Computed values

gaseous B(AsH3), name: (arsine)boron
functional: ωB97M-V//ωB97X-D3(BJ)
ΔE_relax (cation, neutral geometry → cation geometry): -0.16 eV
change in anion energy upon optimization from the neutral structure to loosely bound fragments: -0.39 eV

gaseous InI2, name: indium diiodide
functional: ωB97M-V//ωB97X-D3(BJ)
ΔE_relax (cation, neutral geometry → cation geometry): -0.81 eV
energy of the optimised anion relative to the vertically formed anion: -0.69 eV

gaseous SiMe3F, name: fluorotrimethylsilane
functional: ωB97M-V//ωB97X-D3(BJ)
ΔE_relax (cation, neutral geometry → cation geometry): -0.94 eV

gaseous AuO, name: gold monoxide
functional: ωB97M-V//ωB97X-D3(BJ)
ΔE_relax (cation, neutral geometry → cation geometry): 0.00 eV
energy of the optimised anion relative to the vertically formed anion: -0.04 eV

gaseous Ru(CO)4(PF3), name: tetracarbonyl(trifluorophosphine)ruthenium
functional: ωB97M-V//ωB97X-D3(BJ)
ΔE_relax (cation, neutral geometry → cation geometry): -1.01 eV

gaseous SiMe2(NH2)2, name: diaminodimethylsilane
functional: ωB97M-V//ωB97X-D3(BJ)
ΔE_relax (cation, neutral geometry → cation geometry): -0.70 eV

gaseous SiOI, name: iodooxosilicon
functional: ωB97M-V//ωB97X-D3(BJ)
ΔE_relax (cation, neutral geometry → cation geometry): -0.84 eV
energy of the optimised anion relative to the vertically formed anion: -0.63 eV

gaseous SiH2(thf), name: dihydrido(tetrahydrofuran)silicon
functional: ωB97M-V//ωB97X-D3(BJ)
ΔE_relax (cation, neutral geometry → cation geometry): -0.77 eV

gaseous B(OiPr)2, name: diisopropoxoboron
functional: ωB97M-V//ωB97X-D3(BJ)
ΔE_relax (cation, neutral geometry → cation geometry): -2.04 eV
energy of the optimised anion relative to the vertically formed anion: -0.32 eV

gaseous SFBr, name: bromofluorosulfur
functional: ωB97M-V//ωB97X-D3(BJ)
ΔE_relax (cation, neutral geometry → cation geometry): -0.18 eV
energy of the optimised anion relative to the vertically formed anion: -1.61 eV

gaseous Si(O)HMe, name: hydrido(methyl)oxosilicon
functional: ωB97M-V//ωB97X-D3(BJ)
remark: the ion is at best metastable
ΔE_relax (cation, neutral geometry → cation geometry): -0.35 eV

gaseous S(NH2)2, name: diamidosulfur
functional: ωB97M-V//ωB97X-D3(BJ)
ΔE_relax (cation, neutral geometry → cation geometry): -1.07 eV